RPBE predicts that Ni diffusion along the Σ9 (221)[1-10] symmetric tilt grain boundary in fcc Cu (remark: the same calculation in r2SCAN missed its lab check) has an energy of the substitutional Ni above the most stable state of Ni there of 0.00 eV, an energy of the pair of substitutional Ni and a vacancy on Cu sites above the most stable state of Ni there of 0.57 eV and an energy of the Ni interstitial or interstitialcy above the most stable state of Ni there of 0.85 eV.
DFT-PBEsol gives migration of Ni along a Σ3 [1-10](111) symmetric tilt grain boundary in fcc-Al (remark: the same calculation in r2SCAN missed its lab check) an energy of the substitutional Ni above the most stable state of Ni there of 0.00 eV, an energy of the pair of substitutional Ni and a vacancy on Al sites above the most stable state of Ni there of 0.66 eV and an energy of the Ni interstitial or interstitialcy above the most stable state of Ni there of 0.77 eV.